{"compound": "the second intermediate in the aqueous cleavage of the Si-N bond of Si(NH2)2(OH)-N(SiH3)2 (a cluster model of silicon nitride) by water (helped by H3PO4)", "system": "3 further explicit waters, etchant at 1 mol/L, associative path; at this point: adduct", "method": "B3LYP-D4/C-PCM", "distance between the central Si and the leaving N [Å]": 1.740}
{"compound": "transition state of the gas-phase reaction Si(CH3)2(N(CH3)2)2 + Si(CH3)(OSiH3)3 → Si(CH3)3(N(CH3)2) + Si(OSiH3)3(N(CH3)2)", "system": "singlet path; second reactant: a molecular model of a methyl; surface modeled: a low-k organosilicate", "method": "ωB97X-D3(BJ)", "bond-forming Si···N distance [Å]": 1.81, "Si–N Mayer bond order (forming bond)": 0.85}
{"compound": "first intermediate of Si-N bond cleavage by OH⁻ in the silicon nitride cluster model Si(NH2)2(OH)-NHSiH3 in aqueous solution", "system": "3 further explicit waters, etchant at 1 mol/L, associative path; at this point: adduct", "method": "B3LYP-D4/C-PCM", "distance between the central Si and the leaving N [Å]": 1.763}
{"compound": "first TS of Si-N bond scission by the HF2⁻ ion in aqueous solution (Si(NH2)2(OH)-NH2 cluster model of silicon nitride)", "system": "3 further explicit waters, etchant at 1 mol/L, associative path; at this point: Si-F forms", "method": "B3LYP-D4/C-PCM", "distance between the central Si and the leaving N [Å]": 1.688, "magnitude of the imaginary frequency ν‡ [1/cm]": 129, "d(Si–F) of the forming bond [Å]": 2.437, "angle between the incoming and leaving groups at the reaction center [°]": 78}
{"compound": "the first intermediate in the aqueous cleavage of the Si-N bond of Si(NH2)2F-NHSiH3 (a cluster model of silicon nitride) by water (helped by H2PO4⁻)", "system": "3 further explicit waters, etchant at 1 mol/L, associative path; at this point: adduct", "method": "B3LYP-D4/C-PCM", "distance between the central Si and the leaving N [Å]": 1.728, "new Si–O bond length [Å]": 1.936, "entering group–reaction centre–leaving group bond angle [°]": 89}
{"compound": "third transition structure along the Si–N scission pathway for the aqueous reaction of H3PO4 with silicon nitride modeled as a Si(NH2)(OH)2-NHSiH3 cluster", "system": "3 further explicit waters, etchant at 1 mol/L, associative path; at this point: Si-N breaks", "method": "B3LYP-D4/C-PCM", "distance between the central Si and the leaving N [Å]": 2.649, "magnitude of the imaginary frequency ν‡ [1/cm]": 94}
{"compound": "the second intermediate in the aqueous cleavage of the Si-N bond of Si(NH2)3-NHSi(OH)3 (a cluster model of silicon nitride) by HF", "system": "3 further explicit waters, etchant at 1 mol/L, associative path; at this point: adduct", "method": "B3LYP-D4/C-PCM", "distance between the central Si and the leaving N [Å]": 1.885, "new Si–F bond length [Å]": 1.700, "entering group–reaction centre–leaving group bond angle [°]": 89}
{"compound": "the second transition state in the aqueous cleavage of the Si-N bond of Si(OH)3-NHSi(OH)3 (a cluster model of silicon nitride) by HF", "system": "3 further explicit waters, etchant at 1 mol/L, associative path; at this point: Si-N breaks", "method": "B3LYP-D4/C-PCM", "distance between the central Si and the leaving N [Å]": 2.414, "magnitude of the imaginary frequency ν‡ [1/cm]": 141}